Simulation summary

binary-encounter-Bethe (BEB) theory on G0W0 levels//ωB97X-D3(BJ) run on gaseous YCl2(SH), name: dichloro(sulfanyl)yttrium (remark: not checked against measurements) finished: Maxwellian-averaged ionization rate coefficient at an electron temperature of 2 eV = 4.5e-16 m³/s, Maxwellian-averaged ionization rate coefficient at an electron temperature of 3 eV = 3.9e-15 m³/s, Maxwellian-averaged ionization rate coefficient at an electron temperature of 5 eV = 2.5e-14 m³/s, Maxwellian-averaged ionization rate coefficient at an electron temperature of 10 eV = 1.2e-13 m³/s
HSE06 on r2SCAN geometries run on amorphous InGaZnO4 (cooled at 270 K/ps), O atom (bonded to 3 In and 1 Ga; to 2 In and 1 Ga without the defect; 3.56 Å from the defect) at an O vacancy holding one H (charge -1; as H on metal; the missing O was bonded to 1 In, 1 Ga and 2 Zn; nearest metals Ga at 1.7 Å, Zn at 1.9 Å, In at 2.1 Å, Zn at 2.2 Å and Zn at 3.4 Å) (remark: such values missed their lab check; a learned potential made the glass; metals trap two of the electrons, and in HSE06 such forms are almost never as stable as charge +1) finished: ¹⁷O quadrupole coupling constant (C_Q) = 3.29 MHz